{"compound": "GaGeTe", "space_group": "R-3m", "system": "(0001) surface", "method": "r²SCAN+rVV10", "CBM depth below vacuum (semi-local functional) [eV]": 4.04, "depth of the valence band maximum below the vacuum level in semilocal DFT [eV]": 4.36}
{"compound": "ScPd7Si2", "space_group": "I4/mmm", "method": "DFT (r2SCAN)", "modulus of rigidity [GPa]": 57, "Young modulus [GPa]": 155}